Calculated properties

Calculations on an isolated neutral Bi–Bi atom pair (lowest state found, E_int/V_nn, with V_nn the nuclear repulsion energy) with scalar-relativistic r2SCAN (remark: not checked against measurements) yield a Coulomb screening function at an internuclear distance of 0.45 Å of 0.0398, a Coulomb screening function at an internuclear distance of 0.5 Å of 0.0312, a Coulomb screening function at an internuclear distance of 0.6 Å of 0.0203, a Coulomb screening function at an internuclear distance of 0.7 Å of 0.0138, a Coulomb screening function at an internuclear distance of 0.8 Å of 0.00954 and a Coulomb screening function at an internuclear distance of 0.9 Å of 0.00671.